DFT results

* W2O2I3Br5 (P1): HSE (remark: doubtful: it includes the strain energy of another functional's geometry) ΔE<sub>mix</sub> vs. I4 WOBr<sub>4</sub> and I4 WOI<sub>4</sub> 4.218 meV/atom
* W<sub>2</sub>O<sub>2</sub>I<sub>7</sub>Br (P1): HSE (remark: doubtful: it includes the strain energy of another functional's geometry) ΔE<sub>mix</sub> vs. I4 WOBr<sub>4</sub> and I4 WOI<sub>4</sub> -0.167 meV/atom